First-principles data

## triclinic YBiHf₂O₈ (P1)
DFT-r2SCAN results
G: 77 GPa
Young's modulus: 200 GPa